DFT results

phonons at Γ and the response to a field (r2SCAN) gives Ga$_3$O$_3$(AsO$_4$) [R3m] a DC dielectric constant specified in the AMSET settings of 9.6 and an effective PO phonon energy ħω_PO of 64 meV. phonons at Γ and the response to a field (r2SCAN+rVV10) gives AgZnGaTe$_3$ [Cm] a DC dielectric constant specified in the AMSET settings of 11.8 and an effective PO phonon energy ħω_PO of 24 meV. phonons at Γ and the response to a field (r2SCAN) predicts that CuCd$_2$AlS$_4$ [I-4] (temperature: 600, bands: hse06, carriers: holes, doping: 19) has a DC dielectric constant specified in the AMSET settings of 8.9 and an effective PO phonon energy ħω_PO of 35 meV. phonons at Γ and the response to a field (r2SCAN) predicts that AgCuCdSiSe4 [I-4] has a DC dielectric constant specified in the AMSET settings of 11.1 and an effective PO phonon energy ħω_PO of 21 meV. phonons at Γ and the response to a field (r2SCAN+rVV10) predicts that Mg$_3$Te$_2$Se [Cmc2$_1$] (temperature: 600, bands: hse06, carriers: holes, doping: 19) has a DC dielectric constant specified in the AMSET settings of 7.2 and an effective PO phonon energy ħω_PO of 38 meV. phonons at Γ and the response to a field (r2SCAN) gives Ag$_2$GaBSe$_4$ [I-4] a DC dielectric constant specified in the AMSET settings of 10.7 and an effective PO phonon energy ħω_PO of 22 meV. phonons at Γ and the response to a field (r2SCAN+rVV10) predicts that Zn$_5$In$_2$Te$_8$ [C2] (temperature: 900, bands: hse06, carriers: electrons, doping: 19) has a DC dielectric constant specified in the AMSET settings of 11.3 and an effective PO phonon energy ħω_PO of 21 meV. phonons at Γ and the response to a field (r2SCAN+U) predicts that LiNbO3-type zinc metatitanate [R3c] has a DC dielectric constant specified in the AMSET settings of 34.5 and an effective PO phonon energy ħω_PO of 73 meV.